{"compound": "amorphous InGaZnO4 quenched at 270 K/ps", "system": "O atom (bonded to 2 In and 1 Ga; 3.09 Å from the defect) at an O vacancy (charge +2; the missing O was bonded to 2 In and 2 Zn; nearest metals In at 2.2 Å, In at 2.4 Å, Zn at 2.7 Å, Zn at 2.9 Å and Zn at 3.1 Å)", "method": "DFT (r2SCAN)", "remark": "not checked against measurements; a learned potential made the glass; without the cell's charged background, about 0.2 eV higher per unit of positive charge; with the core hole its sign may differ", "O 1s binding energy shift without final-state effects, relative to the O average in the defect-free film [eV]": 0.04, "initial-state O 1s core-level binding energy shift relative to the same atom in the defect-free structure [eV]": -0.04}